r2SCAN predicts that SnTiPt2 in Cmcm has an ε1 at 633 nm of 4.8 and an imaginary relative permittivity (2nk) at 633 nm of 24.
r2SCAN predicts that BaPd2In2Ga in P4/mmm has an ε1 at 633 nm of -1.4 and an imaginary relative permittivity (2nk) at 633 nm of 21.
r2SCAN predicts that AlHf2Ge3 in Amm2 has an ε1 at 633 nm of 10 and an imaginary relative permittivity (2nk) at 633 nm of 22.
r2SCAN predicts that VTi5C4 in C2/m has an ε1 at 633 nm of -1.4 and an imaginary relative permittivity (2nk) at 633 nm of 17.